Simulation summary

[r2SCAN+rVV10] NaMgF3(001) deposited on LiTaO3(11-20): work of separation W_sep = 2.19 J/m^2, d_min (film–substrate) = 1.99 Å, interfacial dipole = -1.24 eV
[r2SCAN+rVV10] R-3m B(01-12) on P42/nmc HfO2(001): work of separation W_sep = 3.03 J/m^2, d_min (film–substrate) = 1.44 Å, interfacial dipole = 0.771 eV
[HSE06 with r2SCAN's spin-orbit shift] monolayer MoSe2 stacked on monolayer PtSTe: theoretical band gap of PtSTe = 1.23 eV, theoretical band gap of MoSe2 = 1.79 eV
[r2SCAN+rVV10] Li2Te(111) deposited on Bi4Te3(10-14): work of separation W_sep = 0.338 J/m^2, d_min (film–substrate) = 2.89 Å, interfacial dipole = -0.783 eV
[HSE06 + spin-orbit coupling] InGaAs (In fraction 0.5625)/AlAsSb (Sb fraction 0.625) heterostructure on a (001) In0.625Al0.375As substrate: conduction band offset (AlAs0.375Sb0.625 relative to In0.5625Ga0.4375As) = 1.00 eV, valence band offset (In0.5625Ga0.4375As relative to AlAs0.375Sb0.625) = -0.0557 eV, theoretical band gap of In0.5625Ga0.4375As = 0.540 eV, theoretical band gap of AlAs0.375Sb0.625 = 1.48 eV
[r²SCAN] spinel zinc indate in Fd-3m, cubic: theoretical density = 6.71 g cm⁻³, signed distance to the hull of all other phases (positive above) = 33 meV/atom, cohesive energy = 4.28 eV/atom
[r2SCAN+rVV10] Sb(0001) deposited on MoO3(100) (remark: this method failed a lab check: work of separation): work of separation W_sep = 0.406 J/m^2
[r2SCAN+rVV10 with HSE06 band edges] CdCl2(0001) on YSF(0001): valence band offset (CdCl2 relative to YSF) = -1.38 eV, conduction band offset (CdCl2 relative to YSF) = -0.0513 eV